Calculated properties

Q: What does r2SCAN give for BaSrAg4Al2 (Amm2) (1 + 1 superlattice)?
A: The computed bandgap is 0.00 eV.

Q: What does PBEsol give for Hf2Ti2In2AlGa (Pmm2) (1 + 1 superlattice)?
A: The computed bandgap is 0.00 eV.